Calculated properties

- orthorhombic Al8MoTi3 (Imm2), biaxially strained by +1.5% in the (001) plane: PBE D(E) averaged from about 0.4 eV below to about 0.4 eV above E_F 0.568 states/eV per atom
- monoclinic In2AuNi (P2/m), biaxially strained by +1.5% in the (100) plane: r²SCAN D(E) averaged from about 0.4 eV below to about 0.4 eV above E_F 0.362 states/eV per atom
- C14 Al2Hf, biaxially strained by +1.6% in the (0001) plane: r²SCAN+rVV10 D(E) averaged from about 0.4 eV below to about 0.4 eV above E_F 0.335 states/eV per atom
- orthorhombic In10Rh2ZrCa (Pmmm), under uniaxial strain of -1.2% in the [001] direction: optB88-vdW D(E) averaged from about 0.4 eV below to about 0.4 eV above E_F 0.426 states/eV per atom, elastic strain energy 0.844 meV atom⁻¹, uniaxial tensile stress (negative in compression) -1.022 GPa
- FePt3Ni2 (P2/m): PBEsol D(E) averaged from about 0.4 eV below to about 0.4 eV above E_F 1.223 states/eV per atom, spin polarization ratio near the Fermi energy -31.15 %, max. atomic spin moment m_s 2.911 Bohr magnetons
- tetragonal MnPdSb (I-4m2), in the unit cell of CuMnSb: WC D(E) averaged from about 0.4 eV below to about 0.4 eV above E_F 0.438 states/eV per atom, max. atomic spin moment m_s 4.061 Bohr magnetons [measured: unstrained MnPdSb (half-Heusler, F-43m): ordered moment = 3.95 μB (for Mn, spin moment only, XMCD sum rules)]
- Ta4Ru2C3N3 (P-62m), +3% biaxial strain in the (10-10) plane, other dimensions held: PBEsol (remark: doubtful) D(E) averaged from about 0.4 eV below to about 0.4 eV above E_F 0.569 states/eV per atom
- TaNb3O8 (C2/m), at 10 GPa: r²SCAN D(E) averaged from about 0.4 eV below to about 0.4 eV above E_F 0.394 states/eV per atom
- CdPtSe2 (P-3m1): PBE D(E) averaged from about 0.4 eV below to about 0.4 eV above E_F 0.195 states/eV per atom
- trigonal CuAg6Co5 (P3m1), -3.6% (10-10) biaxial strain, out-of-plane dimension fixed: r²SCAN D(E) averaged from about 0.4 eV below to about 0.4 eV above E_F 0.583 states/eV per atom, spin polarization ratio near the Fermi energy -55.91 %, max. atomic spin moment m_s 2.002 Bohr magnetons
- Nb4SSe7 (P3m1), -2% biaxial strain in the (0001) plane: rev-vdW-DF2 (remark: doubtful) D(E) averaged from about 0.4 eV below to about 0.4 eV above E_F 0.683 states/eV per atom
- HfTi2VO8 (P2), -1% uniaxial strain along [010]: PBE (remark: doubtful) D(E) averaged from about 0.4 eV below to about 0.4 eV above E_F 0.259 states/eV per atom, spin polarization ratio near the Fermi energy 92.82 %
- hexagonal Mn2Ba2Sb2O (P6_3/mmc): r²SCAN (remark: not the ground state) D(E) averaged from about 0.4 eV below to about 0.4 eV above E_F 0.083 states/eV per atom, spin polarization ratio near the Fermi energy -12.42 %, max. atomic spin moment m_s 3.815 Bohr magnetons
- tetragonal NaInO (P4/mmm): PBEsol D(E) averaged from about 0.4 eV below to about 0.4 eV above E_F 0.229 states/eV per atom
- monoclinic CSi2 (C2/m): vdW-DF D(E) averaged from about 0.4 eV below to about 0.4 eV above E_F 0.291 states/eV per atom
- monoclinic SnWS3Te (P2_1/m): rVV10 D(E) averaged from about 0.4 eV below to about 0.4 eV above E_F 0.397 states/eV per atom, Voigt–Reuss–Hill shear modulus 9.05 GPa, VRH Young's modulus 24.87 GPa, ν (Hill average) 0.373
- tetragonal WTaO4 (P-42_1m), under uniaxial strain of -1.5% in the [100] direction: LAK D(E) averaged from about 0.4 eV below to about 0.4 eV above E_F 0.336 states/eV per atom
- orthorhombic indium(III) antimonide (Pmmn): PW91 D(E) averaged from about 0.4 eV below to about 0.4 eV above E_F 0.569 states/eV per atom
- LaMn2Li3 (P6/mmm), -1.2% uniaxial strain along [1-100]: PBEsol D(E) averaged from about 0.4 eV below to about 0.4 eV above E_F 0.790 states/eV per atom, max. atomic spin moment m_s 3.336 Bohr magnetons, elastic strain energy 0.440 meV atom⁻¹, uniaxial tensile stress (negative in compression) -0.611 GPa
- HfZr3Cr2N6 (P-3m1), on the lattice of HfZr3Mo2N6: WC (remark: doubtful) D(E) averaged from about 0.4 eV below to about 0.4 eV above E_F 0.743 states/eV per atom
- tetragonal Pt3Fe13 (P4/mmm): AM05 D(E) averaged from about 0.4 eV below to about 0.4 eV above E_F 0.838 states/eV per atom, spin polarization ratio near the Fermi energy -37.45 %, max. atomic spin moment m_s 2.713 Bohr magnetons
- rhombohedral Nb6TaN7 (R-3), under 9 GPa pressure: LDA D(E) averaged from about 0.4 eV below to about 0.4 eV above E_F 0.413 states/eV per atom
- orthorhombic ordered Ta0.5Nb0.5WSe4 (Pmm2): LDA D(E) averaged from about 0.4 eV below to about 0.4 eV above E_F 0.362 states/eV per atom
- monoclinic ordered TaW0.5Mo0.5S4 (Cm), +2.4% (001) biaxial strain, out-of-plane dimension fixed: rev-vdW-DF2 D(E) averaged from about 0.4 eV below to about 0.4 eV above E_F 0.389 states/eV per atom